{"compound": "CsRbCa2Sb2", "space_group": "P4mm, no. 99", "system": "lattice parameters set to CsRbCa2Bi2 values", "method": "r²SCAN+D3(BJ)", "calculated bandgap [eV]": 1.86}